Calculated properties

gas-phase abstraction step [Cu(dmap)2] + OH → [Cu(CH₃N(CH₃)CH₂C(CH₃)O)(dmap)] + H₂O, dmap: 1-dimethylamino-2-propoxide; ωB97X-D3(BJ) (remark: spin-contaminated); activation entropy at 298 K and 1 bar (from separated reactants, singlet path) -155.7 J/(mol K); zero-point contribution to the activation enthalpy (from separated reactants, singlet path) 2.3 kJ/mol
a-GaZnO (Ga:Zn = 1:2), Ga atom (neighbours O at 1.86, 1.87, 1.87 and 1.92 Å; nearest metal Zn at 2.83 Å), pristine structure from quench run 4; LAK ΔSCF on r2SCAN geometries (remark: not checked against measurements; a learned potential made the glass); core-level Ga 2p binding-energy shift (relative to its element's mean in the defect-free film) 0.48 eV
a-InZnO (In:Zn = 1:3), O atom (bonded to 3 In and 1 Zn; 3.61 Å from the defect) at an O vacancy holding two H (charge 0; as two H on metals; the missing O was bonded to 1 In and 3 Zn; nearest metals In at 2.0 Å, Zn at 2.1 Å, Zn at 2.1 Å, Zn at 2.3 Å and In at 3.3 Å); LAK on r2SCAN geometries (remark: such values missed their lab check; a learned potential made the glass); quadrupole coupling C_Q of ¹⁷O -1.85 MHz
α-calcium fluoride, Hf interstitial migration, path: the lowest for long-range travel, charge +2; HSE (remark: not checked against measurements); migration barrier 2.68 eV
gas-phase dissociative electron attachment e⁻ + PH(NEtMe)2 → PH(NEtMe)⁻ + NEtMe; PBE0-D3(BJ)//ωB97X-D3(BJ) (remark: not checked against measurements); thermochemical threshold energy at 0 K 2.05 eV
bare ZrN(100) following iodine adsorption, 7.2 × 10¹⁴ cm⁻² I added, reaction 1/2 I2(g) → I(surface), 0.84 nm² slab cell; r2SCAN+rVV10 (remark: not checked against measurements); mean reaction energy (from zero up to this coverage) -2.09 eV; mean reaction energy (from 4.8 per nm² up to this coverage) -1.26 eV
Mo [Im-3m], ordered alloy with Ru on 1 of 16 Mo sites, neutral Mo15Ru cell of symmetry Pm-3m, in tension along [100], other stresses relaxed; r²SCAN; true tensile stress (at 1% tensile strain) 3.77 GPa; true tensile stress (at 2.5% tensile strain) 9.07 GPa; true tensile stress (at 5% tensile strain) 16.7 GPa; true tensile stress (at 7.5% tensile strain) 22.6 GPa; true tensile stress (at 10% tensile strain) 26.6 GPa; true tensile stress (at 11.2% tensile strain) 27.6 GPa
diffusion of the interstitial O along the coincidence interface of C54 TiSi2(001) with two sheets of graphene, matched at 1:4 surface cells, rotated by 0.1°, graphene strained by -2.8% and -3.4%, with a the shortest axis and c the longest; RPBE+D4 (remark: the same calculation in r2SCAN missed its lab check; an idealized interface; its electronic state is unsure; its dispersion energy is unsure); migration barrier (in the plane, perpendicular to [110]) 1.35 eV; migration barrier in the easiest direction minus the bulk's 1.00 eV; migration barrier in the easiest direction minus the bulk's, plus the segregation energy -1.87 eV
C [Fd-3m], Mg on C's site next to Sn on C's site, charge +2, spin 1, about C3v symmetry, nucleus: C with 4 C at 1.52 to 1.55 Å, 2.37 Å from the atom with the most spin, mean of 6 alike; r2SCAN on HSE06 geometries (remark: probably depends on the cell's size; in a test radical the isotropic part was over 25% off the all-electron value); isotropic ¹³C hyperfine coupling a 4.90 MHz; axial ¹³C hyperfine coupling b (A∥ = a + 2b) 1.70 MHz
amorphous In-Ga-Zn oxide (In:Ga:Zn = 2:1:3), O atom (bonded to 1 In, 2 Ga and 1 Zn; to 1 In and 2 Ga without the defect; 3.61 Å from the defect) at interstitial H (charge +1; as a hydroxyl; nearest metals Zn at 2.4 Å, Ga at 2.4 Å, In at 2.4 Å, Zn at 2.6 Å and In at 2.7 Å); r²SCAN (remark: such values missed their lab check; a learned potential made the glass; includes a lasting rearrangement of the glass; the sign means little, as η is near 1); quadrupole coupling C_Q of ¹⁷O -2.32 MHz; field-gradient asymmetry η 0.93
silicon substituting for germanium in a free-standing black-phosphorus-like puckered GeSe monolayer; HSE (remark: a lower bound, as the guest's own compounds aren't counted; not checked against measurements); formation energy when neutral (Ge-rich, with Si from diamond-structure Si) 0.49 eV; formation energy when neutral (Se-rich, with Si from diamond-structure Si) 0.13 eV
hydroxylated (-111) surface of monoclinic HfO₂, bearing 2.3 terminal and 2.3 bridging OH groups per square nanometre, reaction O-H* + SiH2(NEt2)2 → O-SiH2(NEt2)* + HNEt2 (first ligand exchange), in-plane supercell area 1.31 nm²; RPBE//r2SCAN+rVV10 (remark: r2SCAN+rVV10 missed its lab check on barriers; a barrierless path may exist; a higher saddle may lie on the way; a lower path may exist; the path ends above the lowest product, and the step's own rise may be far lower; the reference surface relaxed to a lower form); overall barrier (largest rise from any state to a later one, desorption included) 1.25 eV